{"compound": "α-cristobalite SiO2(101) with 4.9 single silanols per nm²", "system": "Sb atom (in HIOSb; bonded to O and I, and to O of the surface) of the adsorbed product of the step O-SbI2* + H2O → O-SbI(OH)* + HI (earlier: SbI3 binds at O-H and loses I as HI), coverage 0.61 per nm²", "method": "r2SCAN ΔSCF on r2SCAN+rVV10 geometries", "remark": "its lab check passed, but had no case like this; its calibration, in a metal, may not carry over; the product may have lower forms; less sure, as electrons probably drifted into a level that the hole pulls down", "Sb 3d5/2 binding energy (referenced to the vacuum level of the adsorbate-free surface, calibrated to one measured line) [eV]": 536.82}